Computed values

crystal	system	theory	remark	long-range migration barrier from the lowest-energy site, charge state +1 [eV]
amorphous indium gallium zinc oxide (In:Ga:Zn = 3:1:1 in atomic ratio) with interstitial hydrogen	S2 (168-atom structural model)	r²SCAN	a learned potential made the glass; the activation energy is too high, to judge by measurements	1.27